{"compound": "diffusion of P along the fcc Cu Σ5 (310)[001] symmetric tilt GB", "method": "RPBE", "remark": "the same calculation in r2SCAN missed its lab check; may depend on the cell's width", "migration barrier of the P interstitial or interstitialcy (along [1-30]) [eV]": 1.23}